r²SCAN predicts that MnSnN2(1 1 0) surface (Pna2_1) has an E_surf of 1.21 J/m2.
r²SCAN gives Ta2MnB2(1 0 0) surface (P4/mbm) an E_surf of 3.17 J/m2.